With HSE06, we obtain for the BaCu2Si(10-10) surface (P6_3/mmc) (film thickness 10.7 Å) (remark: doubtful: it includes the strain energy of another functional's geometry) a γ_surf of 0.9 J m⁻².